Calculated properties

Compound; System; Method; Remark; Binding energy to a neighbouring W vacancy (positive if they attract) [eV]; Barrier to hop into a neighbouring W vacancy [eV]; Activation energy of the vacancy hop relative to W's own (barrier difference less binding) [eV]
substitutional Zr on the W site in amorphous W2C; mean of the per-site values; RPBE on r²SCAN geometries; "not checked against measurements; a learned potential made the glass; sites were chosen for an easy hop of the host's atom"; 0.24; 0.40; -0.80